Simulation summary

AuSTeY [#166] / HSE06 hybrid DFT / calculated minimum direct band gap 2.051 eV
Al₃As₇Ga₄ [#160] / HSE06 hybrid DFT / calculated minimum direct band gap 1.765 eV
AlAsIn₂P₂ [#119], +1.6% biaxial strain in the (001) plane, other dimensions held / GGA-PBEsol / calculated minimum direct band gap 0.699 eV
F₄SbTl [#5], +2% biaxial strain in the (001) plane, other dimensions held / TASK / calculated minimum direct band gap 6.009 eV